DFT results

Within PBEsol, Au5AgPd3Mn2 (Cm, No. 8) is found to have an average distance from Au to its 12 nearest neighbors of 2.810 Å and an average distance from Ag to its 12 nearest neighbors of 2.820 Å.
Au3Pd5Rh (Imm2, No. 44) was studied in r2SCAN, where its average distance from Au to its 12 nearest neighbors equals 2.817 Å.
Within r2SCAN, Au5Pd3Rh (Imm2, No. 44) is found to have an average distance from Au to its 12 nearest neighbors of 2.849 Å.
Cu4Au3AgPt6 (P1, No. 1) was studied in r2SCAN, where its average distance from Au to its 12 nearest neighbors equals 2.792 Å.
Cu2Au6Ag2Mn (C2/m, No. 12) was studied in PBEsol, where its average distance from Au to its 12 nearest neighbors equals 2.830 Å and its average distance from Ag to its 12 nearest neighbors equals 2.801 Å.
AuAg5Pd8 (C2/m, No. 12) was studied in r2SCAN, where its average distance from Au to its 12 nearest neighbors equals 2.828 Å and its average distance from Ag to its 12 nearest neighbors equals 2.826 Å.
Within r2SCAN, Ga6Au5Ag3 (Amm2, No. 38) is found to have an average distance from Au to its 12 nearest neighbors of 2.959 Å.
Au3PdV4Ti8 (Cm, No. 8) was studied in r2SCAN, where its average distance from Au to its 12 nearest neighbors equals 2.793 Å and its average distance from Pd to its 12 nearest neighbors equals 2.768 Å.
Within r2SCAN, Au2Ag6Li3 (C2/m, No. 12) is found to have an average distance from Au to its 12 nearest neighbors of 2.854 Å and an average distance from Ag to its 12 nearest neighbors of 2.858 Å.